Simulation summary

- gaseous InH(NMe2)2, name: bis(dimethylamido)hydridoindium: ωB97X-D3(BJ) center-to-ligand In-H separation 1.708 Å, center-to-ligand In-N separation 2.010 Å, θ(H–In–N) 120 °, ∠N–In–N 120 °